We ran DFT (r2SCAN) on a small electron polaron in wurtzstannite copper cadmium germanium sulfide (remark: no self-trapped carrier was found) and found that its energy gain of the trapped state over the delocalized state is 0.00 eV.

We ran r2SCAN+rVV10 with HSE06 band edges on an O vacancy (V_O) in HTeO3 (space group #33) (lattice site 4a (0.15 0.84 0.22), host decomposition products as atomic reservoirs) (remark: further charges may be stable) and found that its formation energy at the VBM for charge state +2 is -0.70 eV, its formation energy at the VBM for charge state +1 is -0.08 eV and its formation energy at the VBM for charge state 0 is 0.54 eV.

When substitutional Li on the Mg site (Li_Mg) in SrMgP3O2N5 (space group #14) is calculated with r2SCAN with HSE06 band edges (remark: further charges may be stable), the 300 K emission peak width (FWHM) for capture of a CBM electron by the 0 charge state is 0.68 eV.

We ran hybrid DFT (HSE06) on F on Se's site in AgInTeSe (space group Cc) and found that its trap level E_t − E_v (0/+) is 0.91 eV and its trap depth E_c − E_t (0/+) is 0.01 eV.

We ran DFT (r2SCAN) on the (10-11) surface of Sr4RhO6 (space group R-3c) (ending in O over 2 Sr, from the bulk band edges) and found that its ionization potential (IP) is 2.60 eV.

We ran r2SCAN with HSE06 band edges on substitutional Ni on the Li site (Ni_Li) in Li7TaO6 (space group #146) (on the 9b lattice site at 0.02, 0.73, 0.56) and found that its number of unpaired electrons in the +3 charge state is 2, its number of unpaired electrons in the +2 charge state is 1, its number of unpaired electrons in the +1 charge state is 2, its number of unpaired electrons in the 0 charge state is 1 and its number of unpaired electrons in the -1 charge state is 0.00.

We ran r2SCAN with HSE06 band edges on N on O's site in Rb2Li2SiO4 (space group P-1) (site 2i at 0.14 0.36 0.61, in the growth that favours it most) and found that its E_form (E_F at midgap) is 1.80 eV.

We ran hybrid DFT (HSE06) on the (102) surface plane of SrNiC2 (space group #38) (top layer Ni, then Sr, from the bulk band edges) and found that its ionization potential (IP) is 3.50 eV.

When the (201) surface of As2Se3 (space group P21/m) (ending in half a plane of As16Se18 over 3 Se, from the bulk band edges) is calculated with r2SCAN+rVV10, the ionization potential (IP) is 5.17 eV.

We ran r2SCAN+rVV10 on a self-trapped hole in InAlSb2 (space group P-4m2) (remark: no self-trapped carrier was found) and found that its energy gain of the trapped state over the delocalized state is 0.00 eV.

We ran DFT (r2SCAN) on a neutral Fe vacancy (V_Fe) in Ba6Fe25S27 (space group #115) (Fe-rich growth conditions, 8l position at fractional coordinates 0.38, 0.38, 0.62) and found that its formation energy is -0.22 eV.

When the (100) surface of C8H16FeN4Na2O4S2 (space group P21/c) (ending in half a plane of Na over 2 H) is calculated with r2SCAN+rVV10, the surface energy per unit area is 0.27 J/m2.

When Sn on Sb's site in RbSb2 (space group C2/m) (site 4i at 0.1 0 0.61, in the growth that favours it most) is calculated with r2SCAN+rVV10 with HSE06 band edges, the E_form (E_F at midgap) is 0.12 eV.

When a neutral Ga vacancy (V_Ga) in Zr6CoGa2 (space group #189) (Ga-rich conditions) is calculated with DFT (r2SCAN), the formation energy is 3.32 eV.

We ran r2SCAN+U on the (01-15) surface plane of ZnMn3O7 (space group #148) (top layer O, then O, Zn, O (out of MnO2), MnO (out of MnO2), Mn, O and MnO) and found that its Mn magnetic moment (topmost sites, within atomic spheres) is 2.52 μB.

We ran DFT (r2SCAN) on a statistically disordered mixed crystal of Cu2Cd0.333Mg0.667SiSe4 (space group #31) and found that its alloy formation energy relative to the end members is 0.3 meV per atom, its interaction parameter Ω is 0.010 eV per shared site, its D_calc is 4.93 g/cm3 and its V/V_Vegard − 1 is 0.0 %.